We ran binary-encounter-Bethe (BEB) theory on Hartree-Fock orbitals with an ωB97M-V threshold on gaseous Si(nPr)Cl (name: chloro(propyl)silicon) (remark: not checked against measurements) and found that its ionization rate constant K_iz for Maxwellian electrons at T_e = 2 eV is 5e-16 m³/s, its ionization rate constant K_iz for Maxwellian electrons at T_e = 3 eV is 3.5e-15 m³/s, its ionization rate constant K_iz for Maxwellian electrons at T_e = 5 eV is 2.1e-14 m³/s and its ionization rate constant K_iz for Maxwellian electrons at T_e = 10 eV is 1.1e-13 m³/s.
When gaseous MoMeF (name: fluoro(methyl)molybdenum) is calculated with binary-encounter-Bethe (BEB) theory on Hartree-Fock orbitals with an ωB97M-V threshold (remark: not checked against measurements; Hartree-Fock's electronic state may differ from DFT's), the ionization rate constant K_iz for Maxwellian electrons at T_e = 2 eV is 3.6e-16 m³/s, the ionization rate constant K_iz for Maxwellian electrons at T_e = 3 eV is 2.4e-15 m³/s, the ionization rate constant K_iz for Maxwellian electrons at T_e = 5 eV is 1.3e-14 m³/s and the ionization rate constant K_iz for Maxwellian electrons at T_e = 10 eV is 6.4e-14 m³/s.
We ran binary-encounter-Bethe (BEB) theory on Hartree-Fock orbitals with an ωB97M-V threshold on gaseous SnCl3(NEtMe) (name: trichloro(ethylmethylamido)tin) (remark: not checked against measurements) and found that its ionization rate constant K_iz for Maxwellian electrons at T_e = 2 eV is 3.9e-16 m³/s, its ionization rate constant K_iz for Maxwellian electrons at T_e = 3 eV is 3.5e-15 m³/s, its ionization rate constant K_iz for Maxwellian electrons at T_e = 5 eV is 2.5e-14 m³/s and its ionization rate constant K_iz for Maxwellian electrons at T_e = 10 eV is 1.4e-13 m³/s.
When gaseous Ir(C5Me5)(CO)2 (name: dicarbonyl(pentamethylcyclopentadienyl)iridium) is calculated with binary-encounter-Bethe (BEB) theory on Hartree-Fock orbitals with an ωB97M-V threshold (remark: not checked against measurements; Hartree-Fock's electronic state may differ from DFT's), the ionization rate constant K_iz for Maxwellian electrons at T_e = 2 eV is 1.3e-15 m³/s, the ionization rate constant K_iz for Maxwellian electrons at T_e = 3 eV is 7.8e-15 m³/s, the ionization rate constant K_iz for Maxwellian electrons at T_e = 5 eV is 4.3e-14 m³/s and the ionization rate constant K_iz for Maxwellian electrons at T_e = 10 eV is 2.2e-13 m³/s.
We ran binary-encounter-Bethe (BEB) theory on Hartree-Fock orbitals with an ωB97M-V threshold on gaseous BBr3 (name: boron tribromide) (remark: not checked against measurements) and found that its ionization rate constant K_iz for Maxwellian electrons at T_e = 2 eV is 2.9e-16 m³/s, its ionization rate constant K_iz for Maxwellian electrons at T_e = 3 eV is 2.7e-15 m³/s, its ionization rate constant K_iz for Maxwellian electrons at T_e = 5 eV is 1.9e-14 m³/s and its ionization rate constant K_iz for Maxwellian electrons at T_e = 10 eV is 9.7e-14 m³/s.
When gaseous SiH2(iBu) (name: dihydrido(isobutyl)silicon) is calculated with binary-encounter-Bethe (BEB) theory on Hartree-Fock orbitals with an ωB97M-V threshold (remark: not checked against measurements), the ionization rate constant K_iz for Maxwellian electrons at T_e = 2 eV is 5.3e-16 m³/s, the ionization rate constant K_iz for Maxwellian electrons at T_e = 3 eV is 3.5e-15 m³/s, the ionization rate constant K_iz for Maxwellian electrons at T_e = 5 eV is 2.1e-14 m³/s and the ionization rate constant K_iz for Maxwellian electrons at T_e = 10 eV is 1e-13 m³/s.
When gaseous SiMe3Et (name: ethyltrimethylsilane) is calculated with binary-encounter-Bethe (BEB) theory on Hartree-Fock orbitals with an ωB97M-V threshold (remark: not checked against measurements), the ionization rate constant K_iz for Maxwellian electrons at T_e = 2 eV is 2.9e-16 m³/s, the ionization rate constant K_iz for Maxwellian electrons at T_e = 3 eV is 2.7e-15 m³/s, the ionization rate constant K_iz for Maxwellian electrons at T_e = 5 eV is 2e-14 m³/s and the ionization rate constant K_iz for Maxwellian electrons at T_e = 10 eV is 1.2e-13 m³/s.
When gaseous CoHF (name: fluorohydridocobalt) is calculated with binary-encounter-Bethe (BEB) theory on Hartree-Fock orbitals with an ωB97M-V threshold (remark: not checked against measurements; Hartree-Fock's electronic state may differ from DFT's), the ionization rate constant K_iz for Maxwellian electrons at T_e = 2 eV is 5.6e-17 m³/s, the ionization rate constant K_iz for Maxwellian electrons at T_e = 3 eV is 5.7e-16 m³/s, the ionization rate constant K_iz for Maxwellian electrons at T_e = 5 eV is 4.3e-15 m³/s and the ionization rate constant K_iz for Maxwellian electrons at T_e = 10 eV is 2.5e-14 m³/s.
When gaseous SiH2(OSiMe3) (name: dihydrido(trimethylsiloxo)silicon) is calculated with binary-encounter-Bethe (BEB) theory on Hartree-Fock orbitals with an ωB97M-V threshold (remark: not checked against measurements), the ionization rate constant K_iz for Maxwellian electrons at T_e = 2 eV is 5e-16 m³/s, the ionization rate constant K_iz for Maxwellian electrons at T_e = 3 eV is 3.4e-15 m³/s, the ionization rate constant K_iz for Maxwellian electrons at T_e = 5 eV is 2.1e-14 m³/s and the ionization rate constant K_iz for Maxwellian electrons at T_e = 10 eV is 1.1e-13 m³/s.
We ran binary-encounter-Bethe (BEB) theory on Hartree-Fock orbitals with an ωB97M-V threshold on gaseous TeH(NEtMe) (name: (ethylmethylamido)hydridotellurium) (remark: not checked against measurements) and found that its ionization rate constant K_iz for Maxwellian electrons at T_e = 2 eV is 7.8e-16 m³/s, its ionization rate constant K_iz for Maxwellian electrons at T_e = 3 eV is 4.9e-15 m³/s, its ionization rate constant K_iz for Maxwellian electrons at T_e = 5 eV is 2.6e-14 m³/s and its ionization rate constant K_iz for Maxwellian electrons at T_e = 10 eV is 1.2e-13 m³/s.
We ran binary-encounter-Bethe (BEB) theory on Hartree-Fock orbitals with an ωB97M-V threshold on gaseous (SiMe2OMe)2O (name: 1,3-dimethoxytetramethyldisiloxane) (remark: not checked against measurements) and found that its ionization rate constant K_iz for Maxwellian electrons at T_e = 2 eV is 3e-16 m³/s, its ionization rate constant K_iz for Maxwellian electrons at T_e = 3 eV is 3.1e-15 m³/s, its ionization rate constant K_iz for Maxwellian electrons at T_e = 5 eV is 2.5e-14 m³/s and its ionization rate constant K_iz for Maxwellian electrons at T_e = 10 eV is 1.6e-13 m³/s.
We ran binary-encounter-Bethe (BEB) theory on Hartree-Fock orbitals with an ωB97M-V threshold on gaseous WHF2 (name: difluorohydridotungsten) (remark: not checked against measurements; Hartree-Fock's electronic state may differ from DFT's; a ground state's spin is unsure) and found that its ionization rate constant K_iz for Maxwellian electrons at T_e = 2 eV is 1.6e-16 m³/s, its ionization rate constant K_iz for Maxwellian electrons at T_e = 3 eV is 1.2e-15 m³/s, its ionization rate constant K_iz for Maxwellian electrons at T_e = 5 eV is 7.7e-15 m³/s and its ionization rate constant K_iz for Maxwellian electrons at T_e = 10 eV is 4.2e-14 m³/s.